DFT results

## silver (001), t_film = 6.1 Å
PBE results
density of states within about 0.2 eV of the Fermi level: 0.366 states/eV per atom

## L12 ZrIr3 (111) (Pm-3m, no. 221), t_film = 9.2 Å
BLYP results
density of states within about 0.2 eV of the Fermi level: 1.081 states/eV per atom

## ordered Hf0.5Ti0.5Si2 (110) (F222, no. 22), t_film = 4.3 Å
PBEsol results
remark: doubtful: the average over energy may be far from the value at the Fermi level itself, and can even change the other way
density of states within about 0.2 eV of the Fermi level: 0.459 states/eV per atom

## ThRh2 (10-10) (P63/mmc, no. 194), t_film = 4.0 Å
r2SCAN results
density of states within about 0.2 eV of the Fermi level: 0.966 states/eV per atom

## TiNbCN (010) (C2/m, no. 12), t_film = 4.6 Å
r2SCAN results
density of states within about 0.2 eV of the Fermi level: 0.420 states/eV per atom

## PtAu (P-6m2, no. 187)
PBEsol results
density of states within about 0.2 eV of the Fermi level: 0.518 states/eV per atom
mean Fermi velocity: 7.126 10⁵ m/s

## NiFe (Pmma, no. 51)
PBEsol results
density of states within about 0.2 eV of the Fermi level: 0.864 states/eV per atom
mean Fermi velocity: 3.032 10⁵ m/s
spin polarisation near the Fermi level: -52.74 %
largest spin moment on one atom: 2.520 μB
experiment: Fe0.5Ni0.5 (alloy, Fm-3m): ordered moment 2.54 μB (single crystal, for Fe, 300 K, disordered, neutron scattering)

## La2Rh2Cd (P4/mbm), (100) surface, 11.4 Å film
r2SCAN results
density of states within about 0.2 eV of the Fermi level: 0.536 states/eV per atom

## FeNiB2 (010) (Pmc21, no. 26), t_film = 7.8 Å
PBE results
remark: doubtful
density of states within about 0.2 eV of the Fermi level: 0.789 states/eV per atom

## fluorite-type cobalt disilicide (Fm-3m, no. 225)
PBE results
density of states within about 0.2 eV of the Fermi level: 0.350 states/eV per atom
mean Fermi velocity: 7.389 10⁵ m/s

## WTiO4 (100) (I-4m2, no. 119), t_film = 5.8 Å
LDA results
density of states within about 0.2 eV of the Fermi level: 0.390 states/eV per atom

## petříčekite (copper diselenide)
r2SCAN results
density of states within about 0.2 eV of the Fermi level: 0.463 states/eV per atom

## L10 PtPd (101), t_film = 13.5 Å
PBEsol results
density of states within about 0.2 eV of the Fermi level: 1.908 states/eV per atom

## Li2Zn (R3m), (11-20) surface, 8.5 Å film
PBE+D4 results
density of states within about 0.2 eV of the Fermi level: 0.464 states/eV per atom

## CsCl-type FeCo
LDA results
density of states within about 0.2 eV of the Fermi level: 0.621 states/eV per atom
mean Fermi velocity: 4.275 10⁵ m/s
spin polarisation near the Fermi level: -51.07 %
largest spin moment on one atom: 2.882 μB
experiment: ordered moment 2.9 μB (for Fe, ordered alloy, neutron diffraction and magnetometer)

## ordered Ti0.5Zr0.5N (110) (P4/mmm, no. 123), t_film = 4.4 Å
r2SCAN results
density of states within about 0.2 eV of the Fermi level: 0.533 states/eV per atom

## IrPtGe2 (010) (Pmc21, no. 26), t_film = 12.6 Å
PBE results
density of states within about 0.2 eV of the Fermi level: 0.233 states/eV per atom

## SnMoSSe3 (Cm, no. 8), free-standing 2D crystal, 1L
PBE+D3(BJ) results
remark: doubtful
density of states within about 0.2 eV of the Fermi level: 0.375 states/eV per atom

## TiPdSi2 (P21/m), (010) surface, 7.1 Å film
PBE results
density of states within about 0.2 eV of the Fermi level: 0.643 states/eV per atom

## Cr, (001) film, about 10 Å thick, with Mn for the outermost Cr
PBE results
remark: doubtful
density of states within about 0.2 eV of the Fermi level: 0.608 states/eV per atom
spin polarisation near the Fermi level: 2.06 %
largest spin moment on one atom: 3.161 μB

## W3Mo2 (C2/m), (100) surface, 3.5 Å film
PBEsol results
density of states within about 0.2 eV of the Fermi level: 0.834 states/eV per atom

## rock salt yttrium antimonide (110), t_film = 8.7 Å
rev-vdW-DF2 results
density of states within about 0.2 eV of the Fermi level: 0.245 states/eV per atom

## Nb3Mo4 (100) (C2/m, no. 12), t_film = 10.1 Å
r2SCAN results
density of states within about 0.2 eV of the Fermi level: 0.945 states/eV per atom

## Zr2GaBi (Amm2, no. 38)
PBEsol results
density of states within about 0.2 eV of the Fermi level: 0.368 states/eV per atom
mean Fermi velocity: 3.654 10⁵ m/s